DFT results

Within r2SCAN+rVV10, a neutral C atom on Ge's site in clean germanium (001) surface with a 2×1 reconstruction (cell cross-section 1.28 nm² parallel to the surface) is found to have an average bond length between a C atom in the sixth atomic layer and its host neighbors of 2.09 angstrom and a mean length of the C atom's bonds to the host (in the ninth atomic layer) of 2.10 Å.

Within r2SCAN+rVV10, the reaction C (adatom) + As (top layer) → C (top layer) + As (adatom) (incorporation of an adatom) on otherwise bare Si(001)-2×1 surface with a full top layer of As atoms (cell cross-section 2.36 nm² parallel to the surface) is found to have a mean bond length ⟨d(C–host)⟩ in the adatom configuration of 1.85 angstrom and a mean length of the bonds between carbon in the uppermost layer and neighbouring host atoms of 1.90 angstrom.

Within r2SCAN+rVV10, a neutral C atom on Si's site in otherwise bare Si(001)-2×1 surface with a full top layer of Sb atoms (cell cross-section 2.36 nm² parallel to the surface) is found to have a mean length of the C atom's bonds to the host (in the third atomic layer (between the dimer rows)) of 2.00 Å, a mean length of the C atom's bonds to the host (in the third atomic layer (under a dimer row)) of 1.97 Å, a mean length of the C atom's bonds to the host (in the fourth atomic layer (between the dimer rows)) of 2.01 Å, a mean length of the C atom's bonds to the host (in the fourth atomic layer (under a dimer row)) of 1.98 Å, an average bond length between a C atom in the sixth atomic layer and its host neighbors of 2.01 angstrom and a mean length of the C atom's bonds to the host (in the ninth atomic layer) of 2.01 Å.

A neutral C atom on N's site in clean GaN(000-1)-(2×2) with Ga adatoms (cell cross-section 1.05 nm² parallel to the surface) was studied in r2SCAN+rVV10 (remark: the polar slab has an unscreened field), where its mean length of the C atom's bonds to the host (in the top atomic layer (a site that bears an adatom)) equals 1.98 Å, its mean length of the C atom's bonds to the host (in the top atomic layer (a threefold site)) equals 1.88 Å, its bond length averaged over all bonds from a third-atomic-layer C atom to the host lattice equals 2.04 angstrom and its mean length of the C atom's bonds to the host (in the fifth atomic layer) equals 1.98 Å.

The reaction C (adatom) + Si (top layer) → C (top layer) + Si (adatom) (incorporation of an adatom) on clean Si(001)-2×1 (2.36 nm² cell) was studied in r2SCAN+rVV10, where its mean bond length ⟨d(C–host)⟩ in the adatom configuration equals 1.82 angstrom and its mean length of the bonds between carbon in the uppermost layer and neighbouring host atoms equals 1.84 angstrom.

Within r2SCAN+rVV10, a neutral C atom on Si's site in clean Si(001)-2×1, with its top layer of P (2.36 nm² cell) is found to have a mean length of the C atom's bonds to the host (in the ninth atomic layer) of 2.01 Å.